DFT results

reaction cyclo[C(C(C)(CH3))CCC(C)CHCH]* → CH3C(C)C(CC)CHCHCC* on Ru(0001)
functional: RPBE//rev-vdW-DF2
remark: not checked against measurements
ΔE of reaction with adsorbates at infinite separation: 0.25 eV

(2×1)-reconstructed Si(100) carrying one H on every dimer atom, etch step (*Si)SiF3 + F(g) → *Si• + SiF4(g) (F• breaking the last Si-Si back bond; once the site has reacted with 2 HF), 1.18 nm² cell
functional: rev-vdW-DF2//r2SCAN+rVV10
remark: not checked against measurements
reaction energy from the separated reactants to the separated products: -4.33 eV